{"formula": "Li7CuF9", "sg": "P1", "xc": "DFT (r2SCAN)", "formation energy per atom [eV atom⁻¹]": -2.90}